Simulation summary

The ligand transfer F* + AlH(CH3)2 → H* + AlF(CH3)2, which hands H to a top Hf atom (originally bonded to 5 F and 3 O) on fluorinated monoclinic HfO₂(-111) surface at a F coverage of 18.3 nm⁻² (lateral cell area of 1.31 nm²) was studied in ωB97M-V//r2SCAN+rVV10 (remark: not checked against measurements; the starting site has a lower form; the surface is metastable, as it has a lower form), where its E_ads before reaction (negative = bound) equals -1.74 eV.

Within HISS, defect complex of an oxygen vacancy and an added hydrogen atom near the a-HfO₂/a-In₂O₃ heterointerface (0.6 Å deep in a-In₂O₃, measured from interface 1) (remark: one site in one model; shallow levels aren't counted; the passivant doesn't stay bonded at the defect; includes a wider rearrangement of the stack) is found to have a charge state stable throughout the band gap of amorphous In₂O₃ of 3 e.